GaAlN2 [Pmc21], neutral Ga vacancy, 32-atom cell
functional: PW91
net spin moment of the cell: 3 μB
largest spin moment on one atom: 0.229 μB

K6BiSbS8 [Cm], Sr_K center (site 1 of 4), 8.33% Sr-doped
functional: WC
remark: doubtful
net spin moment of the cell: 0.027 μB
largest spin moment on one atom: 0.065 μB

TiPI [P3m1], Si_P center, 1 out of 9
functional: optB88-vdW
remark: doubtful
net spin moment of the cell: 0.007 μB
largest spin moment on one atom: 0.001 μB

InGa2Sb3 [Cm], Ga_Sb× center (next to 2 Ga and 2 In), cell size N_atoms = 30
functional: B3LYP
remark: doubtful
net spin moment of the cell: 2 μB

ordered Al1.5Ga0.5O3 [R3], Zr_Ga center, 1 out of 4
functional: DFT-PBEsol
remark: doubtful: the moment doesn't fit the electron count, so bands are partly filled on this k-mesh
net spin moment of the cell: 0.508 μB
largest spin moment on one atom: 0.199 μB

CaB2PtO6 [R-3], Si_B center, 25% Si-doped
functional: DFT-PBEsol
net spin moment of the cell: 1 μB
largest spin moment on one atom: 0.510 μB

ordered Ge0.25Si0.75O2 [Immm], Fe_Si center (site 1 of 2), 1 out of 9
functional: DFT-r2SCAN
remark: doubtful
net spin moment of the cell: 2 μB
largest spin moment on one atom: 1.703 μB

M'-yttrium tantalate, V_Y× center, cell size N_atoms = 24
functional: DFT-PBE
net spin moment of the cell: 3 μB
largest spin moment on one atom: 0.311 μB